When Zr at the Σ7 (111) twist grain boundary in fcc Cu (most stable site, one solute atom per 1.16 nm²) is calculated with r²SCAN, the distance from the Zr solute to the nearest Cu atom is 2.45 angstrom, the Bader charge on the Zr solute atom is 1.58 e and the V_Voronoi of the Zr solute is 14.0 Å3.